Calculated properties

formula & case & functional & remark & result \\
\hline
4H-SiC & Cr-on-Si substitution (CrSi), at the 2b Wyckoff position, CN = 4 (C), d_avg = 1.89 Å, growth conditions most favourable for incorporation, Δμ(Cr) = -0.01 eV, Δμ(Si) = -0.59 eV, zero = pure element & r2SCAN with HSE06 band edges & an unsure finite-size correction; not checked against measurements & energy of formation for net charge -3 with the electron chemical potential at the VBM 11.60 eV \\
single adatom of Mo on Ru(0001) with one quarter of its top-layer sites taken by Bi & - & RPBE & not checked against measurements; the adatom is metastable, as it's lower once it enters or rearranges the surface; the clean slab's structure differs between functionals; the added element's arrangement is assumed & activation barrier for atomic exchange between the adatom and the surface layer 0.894 eV \\